Calculated properties

## BaGe3O4 in P-62c, +2.4% biaxial strain in the (10-10) plane
r2SCAN results
unit-cell edge length c: 5.840 Å
theoretical density: 5.012 g/cc
mean nearest-neighbour distance: 2.027 Å
shortest Ba–X distance (X in the first shell): 2.755 Å
maximum first-shell Ba–neighbour separation r_max: 2.920 Å
lattice strain perpendicular to the (10-10) planes: -2.522 %